* tetragonal HfRuTiSi2 in I-4m2: HISS mean atomic volume 15.5 Å³ per atom